[r²SCAN+rVV10] rhombohedral SnGeBi2Te5 (R3m), neutral Bi vacancy (V_{Bi}) (site 2 of 2), 36-atom simulation cell, with respect to the elemental phases: formation energy = 1.6 eV
[WC] CsKNa2Te2 (P4mm), neutral Na vacancy, 24-atom cell, from the pure elements (remark: doubtful: it includes the strain energy of another functional's geometry): formation energy = 2.5 eV
[DFT (r2SCAN)] tetragonal InGa2Al3P6 (P-4m2), neutral antisite Ga on the Al sublattice (Ga_{Al}) (site 1 of 2), 24-atom simulation cell, with respect to the elemental phases: formation energy = 0.4 eV
[hybrid DFT (HSE06)] FeAsO4 (P-1), neutral O vacancy (site 2 of 4), 36-atom cell, from the pure elements: formation energy = 2.6 eV